ClISe in P1, no. 1 was studied in SevenNet-l3i5+D3(BJ) (machine-learned potential) (remark: without LO-TO splitting), where its highest phonon wavenumber at q = 0 (without LO–TO splitting) equals 332 cm⁻¹.

Within HISS, ordered In0.75Ga0.25As0.25Sb0.75 in R3m, no. 160 is found to have a calculated Eg^dir of 0.269 eV.

B2 AlY was studied in BLYP, where its average volume per atom equals 24.4 Å³/atom.

Within PBEsol, F6HgKLi in P312, no. 149 is found to have a formation enthalpy of -1.79 eV per atom.

Within PBEsol, ordered Cs0.4Li0.6I in C2/m, no. 12 is found to have an average ε∞ of 3.425 and an orientationally averaged refractive index in the long-wavelength limit of 1.851.

Sc6P3TeSe2 in C2/m was studied in PBEsol, where its lowest Γ-point phonon frequency excluding acoustic modes (imaginary reported as negative) equals 101.4 cm⁻¹.

Within PBEsol, CsB3S5 in P1 is found to have a directional harmonic mean hole mass ⟨1/mh*⟩⁻¹ of 1.818 mₑ, a G_Hill of 9.75 GPa, a Hill-averaged Young's modulus of 25.40 GPa, a Poisson's ratio (Hill) of 0.303 and a longitudinal sound velocity vl (polycrystalline) of 3.635 km/s.

ordered Cd0.5Zn0.5Se0.75Te0.25 in Pm, no. 6 (+4.5% shear deformation between [001] and [010]) was studied in PET-OMAD-S (machine-learned potential) (remark: without LO-TO splitting), where its highest phonon wavenumber at q = 0 (without LO–TO splitting) equals 208 cm⁻¹.

HfSnGe2O8 in Cmm2 was studied in PBEsol, where its isotropic aggregate VS equals 3.878 km/s and its Debye temperature from elastic constants equals 580.8 K.

Ti4AuSnC2 in P-6m2 was studied in r2SCAN, where its DOS near EF (about ±0.2 eV) equals 0.616 states/eV per atom.

IrRhS6Sr in P312, no. 149 was studied in PBEsol+DMFT, where its largest paramagnetic-state d-shell local moment at long times equals 0.020 Bohr magnetons, its largest instantaneous d-shell moment m_inst equals 1.234 Bohr magnetons and its effective mass enhancement equals 1.017.

IrTi5 in P4/mmm, no. 123 was studied in r2SCAN, where its average volume per atom equals 16.4 Å³/atom.